DFT results

According to r²SCAN, a single interstitial Co atom in a-Y2O3 (q = +3, average of the lowest-energy sites of the cells) (remark: this method missed its lab check; a learned potential made the glass) has a d_min(Co–X), X = any neighbouring atom of 1.79 Å. According to GGA-PBEsol, Co on Nb's site at the 1/2⟨111⟩ edge dislocation in Nb [Im-3m] (Burgers vector 1/2⟨111⟩, line along ⟨112⟩, glide plane (110), one defect per 8.0 Å of line) has a shortest interatomic distance to Co at the core of 2.42 Å, a Loewdin partial charge of the cobalt atom at the dislocation core of 0.38 e, a lowest-energy site to core center distance of 0.9 Å and a Voronoi excess volume of its most favourable core site before segregation of -3.1 %.